According to DFT-PBEsol, stannite ZnCu₂GeTe₄ (+3% strain along the [001] axis, no transverse cell relaxation) has an E_strain of 5.489 meV atom⁻¹ and a uniaxial normal stress (compression negative) of 2.175 GPa.
According to DFT-PBEsol, 4H-germanium (under biaxial strain of -4.5% in the (0001) plane, other dimensions fixed) has an E_strain of 56.26 meV atom⁻¹ and an avg. in-plane stress (+ = tension) of -9.667 GPa.